First-principles data

* NH2-functionalized α-cristobalite SiO2(101) (4.9 groups nm⁻²), reaction N-H* + RuCp2 → N-Ru(C5H5)* + CpH (RuCp2 = bis(cyclopentadienyl)ruthenium), 1.63 nm² cell, gas at 10 Pa: transition-state theory on HSE06-D3(BJ)//r²SCAN+rVV10 (remark: r2SCAN+rVV10 missed its lab check on sticking probabilities; a higher saddle may lie on the way; the slab has a lower form; the surface is metastable, as it has a lower form) log10(net TOF / s⁻¹) at 150 °C, without competing reactions -22.2, log10(net TOF / s⁻¹) at 250 °C, without competing reactions -17.9, log10(net TOF / s⁻¹) at 350 °C, without competing reactions -15.0, log10(net TOF / s⁻¹) at 450 °C, without competing reactions -12.9
* non-crystalline RuO2 skin on Ru(0001) carrying 3.8 OH groups per nm² (native oxide of ruthenium, modelled), reaction O-H* + Ru(tmm)(CO)3 → O-Ru(CO)3(tmm·H)* (Ru(tmm)(CO)3 = tricarbonyl(trimethylenemethane)ruthenium) at a full inhibitor layer of pyridine (bound by pyridine → pyridine*; 1.9 per nm²), 1.57 nm² cell: r²SCAN+rVV10 (remark: one patch of a glass that a learned potential made; the reference layer relaxed to a lower form) QTAIM charge of the reacting O atom at the transition state -0.96 e, QTAIM charge of the reacting H atom at the transition state 0.33 e, QTAIM charge of the reacting Ru atom at the transition state 0.95 e, QTAIM charge of the reacting C atom at the transition state -0.23 e
* bare Ru(0001), reaction HfCp(NMe2)3 → Hf(C5H5)(NMe2)2* + NMe2* (HfCp(NMe2)3 = (cyclopentadienyl)tris(dimethylamido)hafnium) at a full inhibitor layer of benzenethiol (bound by PhSH → C6H5S* + ½ H2; 1.9 per nm²), 1.57 nm² cell: rev-vdW-DF2//r²SCAN+rVV10 (remark: not checked against measurements; the inhibitors move aside, over an unknown barrier) E_TS relative to the separated reactants 1.46 eV, surface reaction barrier starting from the adsorbed state 2.22 eV, E_TS(inhibited) − E_TS(uninhibited), each at its best site 3.24 eV, ΔE_rxn (separated reactants → adsorbed products) 0.34 eV
* amorphous HfO2 with 6.7 OH per 100 Å² of surface, reaction C5H7O2* + H2O → Hacac + OH* at a full inhibitor layer of acetylacetone (enol) (bound by Hacac + OH* → C5H7O2* + H2O; 3.3 per nm²), 1.19 nm² cell, gas at 10 Pa: transition-state theory on r²SCAN+rVV10 (remark: this method missed its lab check on layers' densities and losses; a lower path may exist; one patch of a glass that a learned potential made; the loss may only thin the layer; the saddle may be that of another motion) log10(net TOF / s⁻¹) at 150 °C, without competing reactions -13.4, log10(net TOF / s⁻¹) at 250 °C, without competing reactions -10.7, log10(net TOF / s⁻¹) at 350 °C, without competing reactions -8.8, log10(net TOF / s⁻¹) at 450 °C, without competing reactions -7.4
* TiN(111) covered by a complete O layer continuing the N sublattice, with H on one third of the O atoms, reaction O-H* + MoO2(acac)2 → O-MoO2(acac)* + Hacac (MoO2(acac)2 = bis(acetylacetonato)dioxomolybdenum), 1.62 nm² cell: r²SCAN+rVV10 (remark: not checked against measurements; other bonds change too) reaction energy between isolated reactants and isolated products -0.26 eV
* amorphous Al2O3 with 7.2 OH per 100 Å² of surface, reaction O-H* + MoO2Cl2 → O-MoO2Cl* + HCl at a full inhibitor layer of pinacolborane (bound by HBpin + H* → BC6H12O2* + H2; 2.7 per nm²), less one molecule per cell,, 1.11 nm² cell, gas at 10 Pa: transition-state theory on rev-vdW-DF2//r²SCAN+rVV10 (remark: not checked against measurements; one patch of a glass that a learned potential made; the slab has a lower form; with estimated vibrations) Arrhenius activation energy at 400 °C, relative to the adsorbed state 0.82 eV, log10 of the surface reaction rate constant relative to the adsorbed state, k in s⁻¹, T = 400 °C 7.1, log10 of the reactive sticking probability at 400 °C -2.8
* clean (111) facet of Cu, reaction [C8H17O3P]H* + HfCp(NMe2)3 → [C8H17O3P]Hf(C5H5)(NMe2)2* + HNMe2 (HfCp(NMe2)3 = (cyclopentadienyl)tris(dimethylamido)hafnium) at a full inhibitor layer of octylphosphonic acid (bound by OctPO3H2 → PC8H18O3* + ½ H2; 5.4 per nm²), 1.48 nm² cell: rev-vdW-DF2//r²SCAN+rVV10 (remark: not checked against measurements; from a constrained structure, not a true saddle) E_TS relative to the separated reactants 10.86 eV, surface reaction barrier starting from the adsorbed state 11.36 eV
* clean (111) facet of Pt, HfCl4 adsorbed on a full inhibitor layer of butanal (bound by butanal → C4H7O* + ½ H2; 5.4 per nm²), 1.67 nm² cell: r²SCAN+rVV10 (remark: the adsorbed precursor has a lower state, perhaps behind a barrier; the reference layer relaxed to a lower form) closest Hf···H contact, Hf of the molecule to H of an inhibitor 2.98 Å, z-position of the precursor Hf relative to the top heavy atom of the undisturbed layer 3.0 Å, net QTAIM (Bader) charge of the adsorbed species 0.01 e
* bare W(110), reaction Hf(NMe2)4 → Hf(NMe2)3* + NMe2* (Hf(NMe2)4 = tetrakis(dimethylamido)hafnium) at a full inhibitor layer of 1-octanethiol (bound by OctSH → C8H17S* + ½ H2; 6.1 per nm²), 1.48 nm² cell, gas at 10 Pa: transition-state theory on optB88-vdW//r²SCAN+rVV10 (remark: not checked against measurements; from a constrained structure, not a true saddle; the final products' energy is unknown; the inhibitors move aside, over an unknown barrier; with estimated vibrations) log10(net TOF / s⁻¹) at 150 °C, without competing reactions -190.3, log10(net TOF / s⁻¹) at 250 °C, without competing reactions -155.3, log10(net TOF / s⁻¹) at 350 °C, without competing reactions -131.5
* Si(100)-(2×1), with one NH2 and one H on each dimer, and every NH2 on the same side of the row, reaction Si-H* + HfCp(NMe2)3 → Si-Hf(C5H5)(NMe2)2* + HNMe2 (HfCp(NMe2)3 = (cyclopentadienyl)tris(dimethylamido)hafnium), 1.18 nm² cell, gas at 10 Pa: transition-state theory on rev-vdW-DF2//r²SCAN+rVV10 (remark: this method missed its lab check on sticking probabilities; a lower path may exist; with estimated vibrations) log10 of the surface reaction rate constant relative to the adsorbed state, k in s⁻¹, T = 250 °C 3.1
* AlN(0001), with NH2 on three in four of the top Al atoms and NH3 on the rest, carrying the product of N-H* + Ru(acac)3 → N-Ru(acac)2* + Hacac, H2 adsorbed, 1.00 nm² cell: HSE06-D3(BJ)//r²SCAN+rVV10 (remark: not checked against measurements; the polar slab has an unscreened field; the precursor's own reaction is doubtful) molecular adsorption energy (negative if bound) -0.11 eV
* hydroxylated wurtzite ZnO(0001), with 5.6 bridging OH per nm², (cyclopentadienyl)tris(dimethylamido)hafnium adsorbed, 1.08 nm² cell, gas at 10 Pa: transition-state theory on HSE06-D3(BJ)//r²SCAN+rVV10 (remark: not checked against measurements; a lower, reacted state exists; includes a rearrangement of the surface; the adsorbed molecule has a nearly broken bond; the polar slab has an unscreened field) log10(equilibrium coverage) of the molecularly adsorbed species at 250 °C, as a fraction of sites and with reactions neglected 0.0
* clean (111) facet of Rh, reaction MoCl5 → MoCl4* + Cl* at a full inhibitor layer of (dimethylamino)trimethylsilane (bound by SiMe3(NMe2) → SiC5H14N* + ½ H2; 2.0 per nm²), 0.99 nm² cell, gas at 10 Pa: transition-state theory on r²SCAN+rVV10 (remark: not checked against measurements; an unconfirmed saddle; r2SCAN+rVV10's magnetism here may be an artefact; the inhibitors move aside, over an unknown barrier; with estimated vibrations) Arrhenius activation energy at 400 °C, relative to the adsorbed state 0.35 eV, log10 of the pre-exponential factor for the reaction from the adsorbed state in s⁻¹ at 400 °C 13.2, log10 of the surface reaction rate constant relative to the adsorbed state, k in s⁻¹, T = 400 °C 10.6, decadic logarithm of the reverse reaction rate constant, k in s⁻¹, at 400 °C 12.7, log10 of the forward turnover frequency in s⁻¹ at 400 °C, neglecting the reverse reaction 4.1
* clean (110) facet of Mo, reaction MoF6 → MoF4* + F* + F* at a full inhibitor layer of butanal (bound by butanal → C4H7O* + ½ H2; 5.9 per nm²), less one molecule per cell,, 1.54 nm² cell: optB88-vdW//r²SCAN+rVV10 (remark: not checked against measurements; from a constrained structure, not a true saddle; the inhibitors move aside, over an unknown barrier; the top may be a constrained point on the way into the layer) E_TS relative to the separated reactants -0.99 eV
* β-Si3N4(0001) with 6.0 OH and 6.0 NH per nm², reaction Mo(PhEt)2 → Mo(PhEt)* + PhEt (Mo(PhEt)2 = bis(ethylbenzene)molybdenum), 1.50 nm² cell: r²SCAN+rVV10 (remark: this method missed its lab check on barriers; a higher saddle may lie on the way; a lower path may exist; the slab has a lower form) surface reaction barrier starting from the adsorbed state 2.20 eV, E_TS relative to the separated reactants 1.27 eV
* wz-CoO(0001) with 5.7 bridging OH nm⁻², as a model of the native oxide on cobalt, reaction O-H* + Hf(NO3)4 → O-Hf(NO3)3* + HNO3, 1.40 nm² cell: HSE06-D3(BJ)//r²SCAN+rVV10 (remark: r2SCAN+rVV10 missed its lab check on barriers; a lower path may exist; includes a rearrangement of the surface; the adsorbed molecule has a nearly broken bond) surface reaction barrier starting from the adsorbed state 1.44 eV